compound; symmetry; case; theory; specific surface energy [J/m^2]
tetragonal LaPtRhGe2 (lanthanum platinum rhodium germanide); P4/nmm, #129; (100) surface plane, film thickness 6.4 Å; MACE-MPA-0 (machine-learned potential); 1.05